crystal & system & theory & remark & lower limit of log10 r_uptake(Cu(111)) − log10 r_uptake(SiOCH) at 150 °C & lower limit of log10 r_uptake(Cu(111)) − log10 r_uptake(SiOCH) at 250 °C & lower limit of log10 r_uptake(Cu(111)) − log10 r_uptake(SiOCH) at 350 °C & upper end of the range of log10(rate on Cu(111) / rate on SiOCH) for uptake at 150 °C & upper end of the range of log10(rate on Cu(111) / rate on SiOCH) for uptake at 250 °C & upper end of the range of log10(rate on Cu(111) / rate on SiOCH) for uptake at 350 °C \\
\hline
bare Cu(111) versus methylated amorphous SiO2 (a model of SiOCH), with 2.8 Si-CH3 and 1.4 OH per nm² & initial uptake of dicarbonyl(cyclopentadienyl)(ethyl)ruthenium after the inhibitor bis(dimethylamino)dimethylsilane (100 Pa; a layer with a one-molecule gap in each cell wherever it stays, which leaves SiOCH with none), P_prec = 10 Pa & transition-state theory on r2SCAN+rVV10 (no better than guessing on published processes) & this method missed its lab check on sticking probabilities; first steps on ideal surfaces, not a film's selectivity; one patch of a glass that a learned potential made; the limits are for a further step that takes 1 s or no time; the slab may have a lower form; this approach missed its lab check on selectivity; uptake on Cu(111) may be too low & 10.4 & 5.3 & 3.7 & 15.0 & 12.2 & 10.0 \\